Calculated properties

When CuPtF₆ (P1̄, No. 2) is calculated with r2SCAN+U, the density is 6.39 g/cm^3 and the energy relative to competing phases is -66 meV atom⁻¹.

When Ti2MoAu (Fm-3m) is calculated with r2SCAN, the density is 10.09 g/cm^3, the energy relative to competing phases is 77 meV atom⁻¹, the cohesive energy (E_coh) is 4.90 eV/atom and the N(EF) is 0.98 per eV per atom.

When layered perovskite Sr₂VO₄ is calculated with r2SCAN, the density is 5.27 g/cm^3, the energy relative to competing phases is -8 meV atom⁻¹, the cohesive energy (E_coh) is 5.85 eV/atom and the N(EF) is 0.26 per eV per atom.

We ran r2SCAN+rVV10 on Bi2TiO5 (Cmc21) and found that its density is 7.54 g/cm^3, its energy relative to competing phases is 32 meV atom⁻¹ and its cohesive energy (E_coh) is 5.13 eV/atom.